DFT results

[r2SCAN] Mg3Nb2O8(010) (#64), outermost layer O, subsurface MgNb, from the bulk band edges: EA = 3.82 eV
[HSE06] CaFe2O4 (Pnma), (100) surface, ending in Ca over O, from the bulk band edges: EA = 2.39 eV